1. As2 Cs2 F10 O1 [P2<sub>1</sub>/m]: r2SCAN shifted to the HSE06 gap RI (long-wavelength limit) 1.45, high-frequency relative permittivity 2.09, refractive index at 589 nm 1.45, Δn (long-wavelength limit) 0.014, Δn at 589 nm 0.015, Abbe coefficient 89
2. Ba1 S8 Si2 Y2 [Cc]: r2SCAN shifted to the HSE06 gap RI (long-wavelength limit) 2.28, high-frequency relative permittivity 5.19, refractive index at 589 nm 2.37, Δn (long-wavelength limit) 0.055, Δn at 589 nm 0.061, Abbe coefficient 19
3. Ga1 H1 K1 P1 [P3m1]: r2SCAN shifted to the HSE06 gap RI (long-wavelength limit) 2.41, high-frequency relative permittivity 5.81, refractive index at 589 nm 2.61, Δn (long-wavelength limit) 0.342, Δn at 589 nm 0.461, Abbe coefficient 8.2
4. PrP5 [P21/m]: r2SCAN shifted to the HSE06 gap RI (long-wavelength limit) 3.24, high-frequency relative permittivity 10.5, refractive index at 589 nm 3.68, Δn (long-wavelength limit) 0.167, Δn at 589 nm 0.330, threshold energy for direct absorption of 1 per micrometer 1.46 eV
5. Ag<sub>2</sub>ScAlTe<sub>4</sub> (silver scandium aluminum telluride) [I-4]: r2SCAN+rVV10 shifted to the HSE06 gap RI (long-wavelength limit) 2.71, high-frequency relative permittivity 7.32, refractive index at 589 nm 3.10, Δn (long-wavelength limit) 0.003, Δn at 589 nm 0.031, threshold energy for direct absorption of 1 per micrometer 2.51 eV
6. Ag<sub>2</sub>HgAuCl<sub>6</sub> (silver mercury gold chloride) [P1]: r2SCAN+rVV10 shifted to the HSE06 gap RI (long-wavelength limit) 2.18, high-frequency relative permittivity 4.76, refractive index at 589 nm 2.23, Δn (long-wavelength limit) 0.293, Δn at 589 nm 0.342, threshold energy for direct absorption of 1 per micrometer 1.59 eV
7. Cs<sub>5</sub>Au<sub>4</sub>I (cesium gold iodide) [P4/mmm]: r2SCAN shifted to the HSE06 gap RI (long-wavelength limit) 2.27, high-frequency relative permittivity 5.18, refractive index at 589 nm 2.63, Δn (long-wavelength limit) 0.007, Δn at 589 nm 0.046, threshold energy for direct absorption of 1 per micrometer 2.21 eV
8. LiMnS<sub>2</sub> (lithium manganese sulfide) [Pnnm]: r2SCAN shifted to the HSE06 gap RI (long-wavelength limit) 3.07, high-frequency relative permittivity 9.43, refractive index at 589 nm 3.95, Δn (long-wavelength limit) 0.428, Δn at 589 nm 0.306, threshold energy for direct absorption of 1 per micrometer 1.92 eV
9. CsRbNa<sub>2</sub>Br<sub>4</sub> (cesium rubidium sodium bromide) [P2/m]: r2SCAN+rVV10 shifted to the HSE06 gap RI (long-wavelength limit) 1.66, high-frequency relative permittivity 2.77, refractive index at 589 nm 1.69, Δn (long-wavelength limit) 0.012, Δn at 589 nm 0.014, Abbe coefficient 36
10. KBa<sub>2</sub>V<sub>2</sub>F<sub>11</sub> (potassium barium vanadium fluoride) [C2/m]: r2SCAN+U shifted to the HSE06 gap RI (long-wavelength limit) 1.48, high-frequency relative permittivity 2.18, refractive index at 589 nm 1.49, Δn (long-wavelength limit) 0.024, Δn at 589 nm 0.025, Abbe coefficient 77
11. YIn<sub>3</sub>S<sub>6</sub> (yttrium indium sulfide) [P2<sub>1</sub>/m]: r2SCAN shifted to the HSE06 gap RI (long-wavelength limit) 2.71, high-frequency relative permittivity 7.35, refractive index at 589 nm 2.99, Δn (long-wavelength limit) 0.082, Δn at 589 nm 0.187, threshold energy for direct absorption of 1 per micrometer 2.30 eV
12. O6 Rb1 Sb1 U1 [Imma]: r2SCAN shifted to the HSE06 gap RI (long-wavelength limit) 1.90, high-frequency relative permittivity 3.62, refractive index at 589 nm 1.95, Δn (long-wavelength limit) 0.022, Δn at 589 nm 0.032, Abbe coefficient 23
13. Cd1 Mg1 Se1 Te1 [Cc]: r2SCAN+rVV10 shifted to the HSE06 gap RI (long-wavelength limit) 2.38, high-frequency relative permittivity 5.66, refractive index at 589 nm 2.58, Δn (long-wavelength limit) 0.009, Δn at 589 nm 0.014, threshold energy for direct absorption of 1 per micrometer 2.46 eV
14. Ba<sub>2</sub>CuMoO<sub>6</sub> (barium copper molybdenum oxide) [C2/m]: r2SCAN shifted to the HSE06 gap RI (long-wavelength limit) 2.21, high-frequency relative permittivity 4.87, refractive index at 589 nm 2.29, Δn (long-wavelength limit) 0.113, Δn at 589 nm 0.145, Abbe coefficient 18
15. P6 Si4 Sr3 [P2<sub>1</sub>/m]: r2SCAN shifted to the HSE06 gap RI (long-wavelength limit) 2.92, high-frequency relative permittivity 8.51, refractive index at 589 nm 3.30, Δn (long-wavelength limit) 0.158, Δn at 589 nm 0.229, threshold energy for direct absorption of 1 per micrometer 2.19 eV
16. SrBi<sub>2</sub>Al<sub>2</sub>O<sub>7</sub> (strontium bismuth aluminum oxide) [R32]: r2SCAN shifted to the HSE06 gap RI (long-wavelength limit) 1.87, high-frequency relative permittivity 3.50, refractive index at 589 nm 1.92, Δn (long-wavelength limit) 0.086, Δn at 589 nm 0.097, Abbe coefficient 27
17. Fr<sub>4</sub>CdNi<sub>3</sub>F<sub>12</sub> (francium cadmium nickel fluoride) [R-3m]: r2SCAN+U shifted to the HSE06 gap RI (long-wavelength limit) 1.62, high-frequency relative permittivity 2.62, refractive index at 589 nm 1.63, Δn (long-wavelength limit) 0.007, Δn at 589 nm 0.008, Abbe coefficient 67
18. Rb2Ag2BaCl6 [C2/m]: r2SCAN+rVV10 shifted to the HSE06 gap RI (long-wavelength limit) 1.67, high-frequency relative permittivity 2.81, refractive index at 589 nm 1.70, Δn (long-wavelength limit) 0.057, Δn at 589 nm 0.061, Abbe coefficient 37
19. Rb<sub>3</sub>BiNp<sub>2</sub>O<sub>9</sub> (rubidium bismuth neptunium oxide) [P-3m1]: r2SCAN shifted to the HSE06 gap RI (long-wavelength limit) 2.34, high-frequency relative permittivity 5.45, refractive index at 589 nm 2.52, Δn (long-wavelength limit) 0.010, Δn at 589 nm 0.015, Abbe coefficient 7.9
20. Na<sub>2</sub>SrVCl<sub>6</sub> (sodium strontium vanadium chloride) [R3]: r2SCAN+U+rVV10 shifted to the HSE06 gap RI (long-wavelength limit) 1.66, high-frequency relative permittivity 2.76, refractive index at 589 nm 1.68, Δn (long-wavelength limit) 0.002, Δn at 589 nm 0.002, Abbe coefficient 47
21. Bi7Ta3O18 [C2/m]: r2SCAN shifted to the HSE06 gap RI (long-wavelength limit) 2.32, high-frequency relative permittivity 5.39, refractive index at 589 nm 2.41, Δn (long-wavelength limit) 0.055, Δn at 589 nm 0.058, Abbe coefficient 21
22. C14H12Br2O6Zn [C2/c]: r2SCAN+rVV10 shifted to the HSE06 gap RI (long-wavelength limit) 1.79, high-frequency relative permittivity 3.22, refractive index at 589 nm 1.84, Δn (long-wavelength limit) 0.054, Δn at 589 nm 0.047, Abbe coefficient 21
23. KCu<sub>2</sub>TaS<sub>4</sub> (potassium copper tantalum sulfide) [Ama2]: r2SCAN shifted to the HSE06 gap RI (long-wavelength limit) 2.29, high-frequency relative permittivity 5.22, refractive index at 589 nm 2.43, Δn (long-wavelength limit) 0.110, Δn at 589 nm 0.129, Abbe coefficient 11
24. RbBiZnS<sub>3</sub> (rubidium bismuth zinc sulfide) [P2<sub>1</sub>/m]: r2SCAN+rVV10 shifted to the HSE06 gap RI (long-wavelength limit) 2.43, high-frequency relative permittivity 5.90, refractive index at 589 nm 2.61, Δn (long-wavelength limit) 0.240, Δn at 589 nm 0.329, Abbe coefficient 9.6